First-principles data

Crystal & Case & Method & Remark & Transition level above valence band of 4H-SiC (0/-2) [eV] \\
\hline
V_Si near the nitrided SiO$_{2}$/4H-SiC interface on the polar faces & interface 1, nitrided SiO$_{2}$ against the Si face ((0001)) of 4H-SiC, 3.2 Å into the 4H-SiC & HSE06 hybrid DFT & one site in one model; the defect moves or rebonds away from this site; a broken-symmetry spin state; this method missed its lab check & 2.16 \\